formula; symmetry; case; method; remark; result
BN; -; N PKA, hexagonal BN structure, bonded to 3 B, 192-atom cell at 0 K, at r2SCAN+rVV10's lattice, kicked along [1 -0.27 -0.73 -0.74], 64° from pointing at a bonded neighbour, on a line that passes 0.7 Å from the B atom 4.0 Å ahead; r2SCAN molecular dynamics; not checked against measurements; "TDE for any surviving defect 28.4 eV; TDE for Frenkel pair production (PKA or any other atom) 28.4 eV"
GaN; P63mc, #186; N PKA, wurtzite structure, bonded to 4 Ga, 192-atom cell at 0 K, kicked about 3° off the line of one of its bonds, away from that neighbour, 68° from pointing at a bonded neighbour, 107° from the c axis, on a line that passes 1.4 Å from the N atom 4.3 Å ahead; r2SCAN molecular dynamics; not checked against measurements; "TDE for any surviving defect 16.4 eV; TDE for Frenkel pair production (PKA or any other atom) 16.4 eV"
GaSb; F-43m, #216; Ga PKA, bonded to 4 Sb, 144-atom cell at 0 K, kicked along [1 1 0.17], 28° from pointing at a bonded neighbour, on a line that passes 0.5 Å from the Ga atom 4.3 Å ahead; r2SCAN molecular dynamics; not checked against measurements; "TDE for any surviving defect 11.4 eV; TDE for Frenkel pair production (PKA or any other atom) 11.4 eV"
SiO2; -; Si PKA, α-quartz structure, bonded to 4 O, 180-atom cell at 0 K, kicked along [0.27 -1 0.73 -0.64], 49° from pointing at a bonded neighbour, on a line that passes 1.2 Å from the O atom 3.3 Å ahead; r2SCAN molecular dynamics; this method missed its lab check in oxides; TDE for any surviving defect 34.2 eV